With r2SCAN, we obtain for the H interstitial in Sn5PbPt3 (space group Imm2, #44) a binding energy of an extra hydrogen atom to the host lattice of -0.79 eV, an excess volume of the cell with one added H atom over the pristine cell of 9.3 Å3 and a net cell magnetic moment change ΔM for one added H atom of 0.00 μB.